Crystal  Space group  Functional  Remark  Energy of mixing ΔE_mix (reference states: Hf3Nb5N8 and Hf3Nb5C8, both in space group Amm2) [meV atom⁻¹]
C5Hf3N3Nb5  Amm2, #38  DFT (PBE)  doubtful: the cell and its end members may not have kept one structure  -35.32